Computed values

low quartz (SiO2), Zr(Si)-O(i) associate, charge state +2, total spin 1, approximate point group C1 by DD-PBE0 on HSE06 geometries => total net spin on oxygen atoms 1.98 electrons, total net spin on silicon atoms 0.02 electrons, total net spin on zirconium atoms 0.00 electrons
loss of neutral NO on electron ionization of gas-phase Fe(NO) to leave Fe⁺ and 2 free electrons by PBE0-D3(BJ)//ωB97X-D3(BJ) (remark: not checked against measurements; a ground state's spin is unsure) => thermochemical threshold E_th(0 K) 9.02 eV
Ru (P63/mmc), cleavage through a sheet of interstitial O in the (0001) plane, 3.95 O per nm² or 1 per 4 primitive cells of the plane, neutral cell, cut between atomic planes 2.13 Å apart by r²SCAN => cohesive stress at a rigid separation of 0.25 Å 31.2 GPa, cohesive stress at a rigid separation of 0.41 Å 34.7 GPa, cohesive stress at a rigid separation of 0.45 Å 34.6 GPa, cohesive stress at a rigid separation of 0.65 Å 31.0 GPa, cohesive stress at a rigid separation of 0.9 Å 24.0 GPa, cohesive stress at a rigid separation of 1.4 Å 12.3 GPa
amorphous phase of In-Ga-Zn-O with 3:1:2 cation stoichiometry, O atom (bonded to 2 In, 1 Ga and 1 Zn at 1.87 to 2.34 Å), quenched, defect-free, sample ID 6 by r2SCAN with semicore states (remark: such values missed their lab check; a learned potential made the glass; the sign means little, as η is near 1) => ¹⁷O C_Q 2.29 MHz
O-vacancy defect in amorphous In2O3, simulation cell of 180 atoms, sample ID 6 by HSE06 (relaxed in HSE06) (remark: a learned potential made the glass; not checked against measurements; the highest saddle's energy is only estimated; corrected for the glass's own relaxation) => percolation barrier for migration, referenced to the deepest site, charge +2 1.12 eV
a shorted capacitor of tetragonal (P4mm) KNbO3 (001) between Pt(001) electrodes, 17 cation planes thick, ending in KO, fcc Pt strained to fit the film, abrupt single-domain model by TASK on r2SCAN+rVV10 geometries (remark: the same calculation in r2SCAN+rVV10 missed its lab check; includes any change in the interface's bonding) => Φ_n(P away from electrode) − Φ_n(P toward electrode) 0.94 eV
C (Fd-3m), Cl(i) by r2SCAN with HSE06 band edges (remark: a lower state may be missing; the host's gap may be too narrow) => (0/+1) donor level above the valence band 1.89 eV, (0/+1) donor level below the conduction band 3.41 eV, (-1/0) acceptor level above the valence band 3.14 eV, (-1/0) acceptor level below the conduction band 2.16 eV
zinc blende GaN with compensating vacancies on 2.08% of the cation sites and compensating vacancies on 2.08% of the N sites, stress-free, Ga47N47 cell by HSE06 on r2SCAN+rVV10 geometries (remark: this method missed its lab check; a structure wasn't relaxed in its final electronic state) => computed band gap E_g (counting any defect levels) 0.73 eV
gaseous Si(CH2Ph)(OMe)3, name: (benzyl)trimethoxysilane by PBE0-D3(BJ)//ωB97X-D3(BJ) (remark: not checked against measurements) => vertical ionization potential 8.37 eV, adiabatic IP 7.85 eV
amorphous HfSiO4, one Kr atom, at one cell's bottleneck, in a ring of 3 Hf, 4 Si and 7 O atoms, centred 1.6 Å from the nearest atom of the undisturbed glass, closest contact Kr to O 2.69 Å by r2SCAN+rVV10 (remark: not checked against measurements; a learned potential made the glass) => energy barrier for permeation from the gas phase to the highest saddle point on the most favourable path through the glass 2.66 eV, migration energy E_m (deepest site to the peak of the lowest-barrier path across the glass) 2.88 eV, permeation-barrier zero-point correction ΔE_ZPE 0.02 eV
P21/c ZrO2 with 3.12% of the cations replaced by Mg, charge-balanced by O vacancies at 1.56% site concentration, on a (001) polar-phase template at +2% epitaxial strain, in its own energetically favored orientation, one Zr31MgO63 quasirandom configuration by r2SCAN+rVV10 (remark: not checked against measurements) => energy relative to the polar orthorhombic Pca2_1 film -64.5 meV per formula unit
HCOOH* + Cl* → HCOO* + HCl* step on the (111) surface of Cu by RPBE//rev-vdW-DF2 (remark: not checked against measurements) => energy of reaction with all species adsorbed separately 0.60 eV
gaseous ZrMe3, name: trimethylzirconium by ωB97M-V//ωB97X-D3(BJ) (remark: not checked against measurements) => vertical ionization potential 6.48 eV, adiabatic IP 6.28 eV, EA (vertical) 0.31 eV, adiabatic electron affinity 0.45 eV, vertical detachment energy (VDE) of the anion 0.45 eV
polar orthorhombic (Pca21) HfO2 with Al on 12.5% of the cation sites, Ge on 6.25% of the cation sites and compensating vacancies on 3.12% of the O sites, stress-free, one quasi-random Hf26Al4Ge2O62 cell by r2SCAN+rVV10 (remark: the polar phase is strongly distorted) => effective coordination number of aluminum 5.3, mean bond distance of Al to its bonded neighbours 1.918 angstrom, effective coordination number of hafnium 6.3, mean bond distance of Hf to its bonded neighbours 2.110 angstrom, effective coordination number of germanium 4.4, mean bond distance of Ge to its bonded neighbours 1.816 angstrom
a-SiN:H with 20 at.% H (Si44N62H26 model), one CO molecule, most stable site in a single supercell, center 2.11 Å from the nearest unperturbed host atom, shortest guest–host distance d(C–H) = 2.05 Å, static by r2SCAN+rVV10 (remark: the glass is a bond-switching model; for the intact gas, which may also react with the glass) => sum of the net Bader charges of the molecule's atoms -0.08 e, bond distance within the molecule 1.142 angstrom, largest shift in position of a host atom 0.34 angstrom, glass strain energy 0.15 eV
Ga1 In1 O4 Zn1 (R3m), La(Ga) by HSE06 => maximum stable charge state 1 e, minimum stable charge state 0.00 e
thermal ALD of Ni2Si on Ni-terminated δ-Ni2Si(100) (axes b < a < c) from Ni(PF3)4, then Si2Cl6, then H2, doses: 10 Pa for 2 s then 100 Pa for 10 s then 100 Pa for 10 s, with 5 s purges by a mean-field microkinetic model on optB88-vdW//rev-vdW-DF2 (worse than guessing on published processes) (remark: this model missed its lab check; growth from the precursor alone may be false; unlimited, CVD-like growth from an endless supply of gas, off the film's composition; not yet steady) => net Ni gain per ALD cycle at a substrate temperature of 200 °C 0.48 atoms/nm², net Si gain per ALD cycle at a substrate temperature of 200 °C 0.47 atoms/nm², net Ni gain per ALD cycle at a substrate temperature of 300 °C 0.52 atoms/nm², net Si gain per ALD cycle at a substrate temperature of 300 °C 0.52 atoms/nm²
antiparallel bilayer of MoSe2 in AbA CbC stacking, registry given bottom first, anions in caps by optB86b-vdW (remark: not checked against measurements) => interlayer shear frequency ω_S in the rigid-layer model 12.6 cm^-1, out-of-plane rigid-layer mode frequency 26.8 cm^-1
an antiparallel bilayer of HfS2 on ZrS2 midway between AbC AcB and AbC BaC stacking, sites lettered from the bottom, anions in capitals, strained to a common lattice by r2SCAN+rVV10 (remark: not checked against measurements) => total energy relative to the AbC AcB stacking 12.78 meV per unit cell, vertical separation between the closest atomic planes of neighboring layers 3.163 angstrom, potential step (top vacuum minus bottom vacuum) 19.2 mV
Ba-substituted polar orthorhombic HfO2 with Ba on 9.38% of cation sites and 4.69% of the O sites vacant to compensate it, fully relaxed, one Hf29Ba3O61 SQS, uniform switching through the tetragonal P4_2/nmc structure by LDA (remark: the same calculation in r2SCAN+rVV10 missed its lab check; a more distorted form of the stress-free polar phase is lower; the tetragonal structure is no minimum here, so the path may pass by others; real films switch at far lower fields) => E_c,int from the path's maximum slope, forward direction 36.8 MV/cm, E_c (intrinsic, max. path slope, backward) 16.3 MV/cm
gas-phase reaction Co(CO)2(NO)(NCMe) → Co(CO)2(NO) + MeCN, NCMe: acetonitrile by a collision-limit estimate on ωB97M-V//PBE0-D3(BJ) (remark: not checked against measurements; spin-contaminated) => log10 of the upper limit to the high-pressure-limit rate constant (s⁻¹) at 200 °C 8.5, log10 of the upper limit to the high-pressure-limit rate constant (s⁻¹) at 300 °C 10.2, log10 of the upper limit to the high-pressure-limit rate constant (s⁻¹) at 400 °C 11.3
Al1 N1 (P63mc), glide on (0001) with slip vector 1/3[1-100], glide set, biaxially compressed by 2% parallel to the slip plane by LDA on r2SCAN geometries (remark: not checked against measurements) => unstable stacking fault energy γ_usf with relaxation only normal to the slip plane 2698 mJ/m², γ-surface energy at the full slip vector, atoms relaxed only perpendicular to the slip plane 141 mJ/m²
gas-phase dissociation Ge(allyl)Cl3⁻ → Ge(allyl)Cl2⁻ + Cl by ωB97M-V//ωB97X-D3(BJ) (remark: not checked against measurements) => dissociation energy D_0 2.25 eV
a-Ga-Zn-O (cation ratio Ga:Zn = 1:1), O atom (bonded to 3 Ga and 1 Zn; to 2 Ga and 1 Zn without the defect; 3.52 Å from the defect) at interstitial H (charge -1; as a hydroxyl; nearest metals Ga at 2.4 Å, Zn at 2.4 Å, Ga at 2.7 Å, Ga at 2.8 Å and Ga at 2.8 Å) by r²SCAN (remark: such values missed their lab check; a learned potential made the glass; metals trap two of the electrons, and in HSE06 such forms are almost never as stable as charge +1; includes a lasting rearrangement of the glass; the sign means little, as η is near 1) => ¹⁷O C_Q 2.84 MHz, quadrupole asymmetry parameter η 0.92